Simulation summary

We ran LC-ωPBE-D3(BJ)/SMD//B3LYP-D4 on the aqueous oxidation of the Ge-Ge bond of Ge(OGeH3)3-GeH3 (a cluster model of germanium under its native oxide) by peracetic acid (3 further explicit waters, etchant at 1 mol/L, multistep oxidation) (remark: this method missed its lab check; the change with temperature is unreliable; B3LYP-D4 and ωB97M-V disagree, so the saddle may be misplaced; ωB97M-V's barriers for Ge and SiGe are far above those from measured etch rates) and found that its log10(k_Eyring/s⁻¹) per bond at 80 °C with 1 mol/L etchant is -7.6. When substitutional O_N near the interface of SiO2 on a Si3N4 substrate (0.4 Å into the amorphous Si3N4 from interface 2, at a site bonded to 3 Si) is calculated with HSE06 (remark: one site in one model), the net magnetic moment (spin only) in charge state +1 is 0.00 μ_B, the minimum bond length at the O atom (O–Si bond), charge state +1 is 1.606 angstrom and the atomic charge of O in the intrinsic atomic orbital basis, charge state +1 is -0.89 e.